Computed values

Y2O3(111) (bixbyite, fluorinated, bridging F at 3.1 nm⁻²), surface F atom (bonded to 3 Y; level with the surface's top heavy atom) / r2SCAN+rVV10 / shortest F–Y bond: 2.33 angstrom / d_max(F–Y): 2.87 angstrom